According to DFT-PBE, cubic Co6Ga2Lu3 [Im-3m, no. 229] has a largest on-site spin moment of 0.910 Bohr magnetons.